Simulation summary

Task: estimate the DFT (r2SCAN) result for Au on Ga's site in luzonite Ga3AlAs4 (P-43m) (an ordered alloy).
Answer: shortest Au–As bond length, q = -1 2.51 Å, gold displacement from the lattice site in the -1 charge state 0.01 Å, shortest Au–As bond length, q = -2 2.50 Å and gold displacement from the lattice site in the -2 charge state 0.02 Å

Task: estimate the DD-RSH-CAM result for Au on Al's site in Al8SbAs7 (F-43m) (an ordered alloy, on the 16e site with 3 As + 1 Sb neighbours at a mean 2.49 Å) (remark: this charge state isn't settled).
Answer: shortest Au–As bond length, q = -2 2.49 Å and gold displacement from the lattice site in the -2 charge state 0.41 Å